Within r²SCAN, the (100) surface of YRh2Ga2 in P4/nmm (8.4 Å film) is found to have a D(E) averaged from about 0.2 eV below to about 0.2 eV above EF of 0.457 states/eV per atom.
MoWNi₄Si₆ in Pm, No. 6 was studied in PET-OMat-S (machine-learned potential), where its mean atomic volume equals 13 Å³/atom.